Simulation summary

According to HSEsol, orthorhombic In7N2PAs4 (No. 44) has a theoretical gap between filled and empty levels of 0.046 eV.